## monoclinic Hf3Zr2S2Se8 (Cm)
rVV10 results
remark: doubtful
CBM effective mass: 0.53 m₀

## Heusler NbRu2Al, Si_Al center, 1 out of 8
r2SCAN+rVV10+SOC results
density of states within about 0.4 eV of the Fermi energy: 0.277 states/eV per atom

## orthorhombic MgCd2SnO4 (Amm2)
HSE06+D3(BJ) results
remark: doubtful: a label or description may not fit the structure that was computed
calculated largest Eg near the Fermi energy: 1.260 eV

## tetragonal Ti4CuGa5(110) (P4/m), 17.5 Å slab
PBEsol results
γ_surf: 2.20 J/m2

## Sn2Ge3SeTe4 (Cm), neutral Te-on-Ge antisite (site 2 of 3), 30-atom cell, from the pure elements
r2SCAN+SOC results
remark: doubtful: it includes the strain energy of another functional's geometry
ΔEf: 1.18 eV

## Co3Pd (P4/mmm), neutral B interstitial, 32-atom cell
r2SCAN+rVV10 results
density of states within about 0.4 eV of the Fermi energy: 0.844 states/eV per atom
spin polarisation of the electronic states near the Fermi level: -68.27 %
maximum local spin moment: 2.080 μ_B

## orthorhombic Na3Ca2BiO6(001) (Fddd), 10.0 Å slab
LDA results
electron affinity (EA): 2.54 eV

## cubic Sm3YRh4 (Im-3m)
PBEsol results
volumetric mass density: 9.949 g/cm3
average distance from each atom to its closest neighbor: 2.955 Å
a: 6.823 Å
average distance from Sm to its 8 nearest neighbors: 2.955 Å
average distance from Y to its 8 nearest neighbors: 2.955 Å

## tetragonal Ta3Ru4Al (P4/mmm)
HSE06 results
density of states within about 0.2 eV of the Fermi energy: 0.463 states/eV per atom

## tetragonal ScAg2Zn(110) (P4mm), 4.7 Å slab
r²SCAN results
average distance from each atom to its closest neighbor: 2.757 Å
slab thickness between the outermost nuclei: 2.966 Å
closest atom–atom distance: 2.709 Å

## tetragonal ZrTiIr2Co2Zn2 (P-4m2), Ta_Ti center, 1 out of 4
r²SCAN results
a: 4.263 Å
c-axis lattice parameter: 6.168 Å
mean distance between the dopant and its 8 nearest neighbours: 2.596 Å
relative variation of the volume per atom: 0.730 %

## orthorhombic Mn2Pt6Ni(010) (Fmmm), 11.3 Å slab
HSE06 results
remark: not the ground state; doubtful
work function φ: 5.37 eV